Calculated properties

HSE06 hybrid DFT run on CsBiSe2 (R-3m, no. 166) finished: calculated E_gap = 1.67 eV